{"compound": "Ba₂YNpS₆", "space_group": "#14", "method": "r2SCAN+rVV10 shifted to the HSE06 gap", "refractive index at 589 nm (along b)": 2.95, "refractive index at 589 nm (along c)": 2.96, "refractive index at 589 nm (perpendicular to the bc plane)": 3.11}
{"compound": "Ba5P2O2", "space_group": "Fmmm", "method": "r2SCAN+rVV10", "hole mass (along c) [m_e]": 0.80, "hole mass (along b) [m_e]": 1.3, "hole mass (along a) [m_e]": 1.5}